Calculated properties

PbSe (Fm-3m), constrained to the PbS lattice / DFT (PBEsol) / ⟨dNN⟩ 2.951 Å / average distance from the Se site to its 6 nearest neighbors 2.951 Å
Ta2W2Mo (Fmm2), -2.4% uniaxial strain along [001], other dimensions held / DFT (PBEsol) / ⟨dNN⟩ 2.683 Å / shortest Ta nearest-neighbour distance 2.706 Å / maximum first-shell Ta–neighbour separation r_max 3.247 Å
WMoRu6 (P-6m2), -2.25% [1-100] uniaxial strain, lateral dimensions fixed / DFT (PBE) / ⟨dNN⟩ 2.685 Å / shortest Ru nearest-neighbour distance 2.684 Å / maximum first-shell Ru–neighbour separation r_max 2.764 Å
FeMoSi2 (P21), +4.5% [010]/[100] shear strain / DFT (PBEsol) / ⟨dNN⟩ 2.330 Å / shortest Fe nearest-neighbour distance 2.243 Å / maximum first-shell Fe–neighbour separation r_max 2.944 Å